Calculated properties

Compound	Symmetry	Case	Method	Near-Fermi-level density of states (DOS, window half-width ≈ 0.4 eV) [states/eV per atom]
Ga4N3As	Cm	Mg substituting for Ga (next to 3 N), 1 in 16	DFT-PBEsol	0.063
Ti2NbIn	P4/mmm	neutral In-on-Nb antisite, 32-atom cell	SCAN+rVV10	0.939
Ba₂Ga₃Si	#69	neutral point defect Ga_Si, 24-site supercell	r2SCAN+D4+SOC	0.465
half-Heusler MgNiSb	-	point defect Cd_Mg, 6.25% Cd substitution	DFT-PBEsol	0.481
Sc₃HfPd₄	#166	-	AM05	0.792
rock-salt ScSe	Fm-3m	C substituting for Se, 1 in 16	DFT-r2SCAN	0.590
TaIrAl₂	#123	-	DFT-PBEsol	0.262
Ti3Mo4RuN8	Cm	neutral Mo vacancy (site 2 of 4), 32-atom cell	DFT-r2SCAN	0.402